DFT results

Cs3Rb3CdBr8 (#166) / r2SCAN+rVV10 shifted to the HSE06 gap / no(589 nm): 1.65 / refractive index nc at 589 nm: 1.66
CsLi2CeCl6 (#148) / r2SCAN+U / average QTAIM atomic volume of Cs: 38.5 Å3 / average QTAIM atomic volume of Li: 3.8 Å3 / average QTAIM atomic volume of Ce: 19.9 Å3 / average QTAIM atomic volume of Cl: 34.3 Å3